Calculated properties

- Mg₃Pt₃As₄ (space group P-43m): PBEsol (remark: without LO-TO splitting) highest Γ-point phonon frequency 266 cm^-1